[MS2] SnCu, thin film exposing the (10-10) face, about 7 Å thick: E_vac − E_F = 4.3 eV
[PBE] B2 CoAl(110) slab [Pm-3m], 6.0 Å film: E_vac − E_F = 4.8 eV